Calculated properties

optB88-vdW//r2SCAN+rVV10 run on clean TiN(100), reaction [C4H9S]* + Si2Cl6 → Cl* + [C4H9S]Si(SiCl3)Cl2 at a full inhibitor layer of butanethiol (bound by BuSH → C4H9S* + ½ H2; 5.6 per nm²), less one molecule per cell,, surface cell area 1.78 nm² (remark: not checked against measurements; the reference layer relaxed to a lower form) finished: apparent barrier (transition state vs. separated reactants) = 1.45 eV, reaction barrier from the adsorbed state = 2.07 eV
HSE06-D3(BJ)//r2SCAN+rVV10 run on amorphous SiO2 surface with an OH density of 4.1 nm⁻², reaction O-[C3H9Si]* + Ru(EtCp)(NC4H4) → O-Ru(NC4H4)* + [C3H9Si]EtCp (Ru(EtCp)(NC4H4) = (ethylcyclopentadienyl)(pyrrolyl)ruthenium) at a full inhibitor layer of (dimethylamino)trimethylsilane (bound by SiMe3(NMe2) + H* → SiC3H9* + C2H7N; 2.8 per nm²), less one molecule per cell,, surface cell area 1.45 nm² (remark: not checked against measurements; a higher saddle may lie on the way; from a constrained structure, not a true saddle; one patch of a glass that a learned potential made; the slab has a lower form) finished: apparent barrier (transition state vs. separated reactants) = 3.38 eV, reaction barrier from the adsorbed state = 4.17 eV
rev-vdW-DF2//r2SCAN+rVV10 run on bare (0001) face of ruthenium, reaction Ru(tmm)(CO)3 → C7H5O3Ru* + H* (by C-H scission; Ru(tmm)(CO)3 = tricarbonyl(trimethylenemethane)ruthenium) at a full inhibitor layer of phenol (bound by phenol → C6H5O* + ½ H2; 2.5 per nm²), surface cell area 1.57 nm² (remark: not checked against measurements) finished: apparent barrier (transition state vs. separated reactants) = 1.74 eV, reaction barrier from the adsorbed state = 2.25 eV, change in transition-state energy due to the inhibitor (inhibited − uninhibited, most favorable site on each) = 4.78 eV, reaction energy to the adsorbed products, relative to the separated reactants = 1.20 eV
rev-vdW-DF2//r2SCAN+rVV10 run on adsorbate-free amorphous HfO2, reaction Ru(tmm)(CO)3 → Ru(tmm)(CO)2* + CO (Ru(tmm)(CO)3 = tricarbonyl(trimethylenemethane)ruthenium) at a full inhibitor layer of aniline (bound by aniline → C6H6N* + H*; 1.7 per nm²), surface cell area 1.19 nm² (remark: not checked against measurements; an unconfirmed saddle; one patch of a glass that a learned potential made) finished: apparent barrier (transition state vs. separated reactants) = 1.36 eV, reaction barrier from the adsorbed state = 2.00 eV, change in transition-state energy due to the inhibitor (inhibited − uninhibited, most favorable site on each) = 0.93 eV
optB88-vdW//r2SCAN+rVV10 run on bare (110) face of tungsten, reaction [C4H9S]* + SiH(NMe2)3 → NMe2* + [C4H9S]SiH(NMe2)2 (SiH(NMe2)3 = tris(dimethylamino)silane) at a full inhibitor layer of butanethiol (bound by BuSH → C4H9S* + ½ H2; 6.1 per nm²), less one molecule per cell,, surface cell area 1.48 nm² (remark: not checked against measurements; from a constrained structure, not a true saddle; the reference layer relaxed to a lower form) finished: apparent barrier (transition state vs. separated reactants) = 3.97 eV, reaction barrier from the adsorbed state = 4.73 eV
r2SCAN+rVV10 run on bare (110) face of molybdenum, reaction [C8H18O3P]* + MoO2Cl2 → Cl* + [C8H18O3P]MoO2Cl* at a full inhibitor layer of octylphosphonic acid (bound by OctPO3H2 → PC8H18O3* + ½ H2; 5.9 per nm²), surface cell area 1.54 nm² (remark: not checked against measurements; a structure isn't fully relaxed; from a constrained structure, not a true saddle; its electronic state is in doubt) finished: apparent barrier (transition state vs. separated reactants) = 3.94 eV, reaction barrier from the adsorbed state = 4.54 eV
rev-vdW-DF2//r2SCAN+rVV10 run on bare Cu(111), reaction [C5H7O2]* + Ru(chd)(CO)3 → [C5H7O2]Ru(chd)(CO)2* + CO (Ru(chd)(CO)3 = tricarbonyl(1,3-cyclohexadiene)ruthenium) at a full inhibitor layer of acetylacetone (enol) (bound by Hacac → C5H7O2* + ½ H2; 2.7 per nm²), 1.48 nm² cell (remark: not checked against measurements; a structure isn't fully relaxed; from a constrained structure, not a true saddle) finished: apparent barrier (transition state vs. separated reactants) = 1.86 eV, reaction barrier from the adsorbed state = 2.01 eV